{"compound": "Sc2In3AlN6", "space_group": "C2/m", "system": "(010) surface, 14.4 Å film", "method": "DFT-PBEsol", "electron affinity (EA) [eV]": 3.49}
{"compound": "wurtzite AlP", "space_group": "P63mc", "system": "(11-20) surface, 15.5 Å film", "method": "DFT-PBE", "electron affinity (EA) [eV]": 3.80}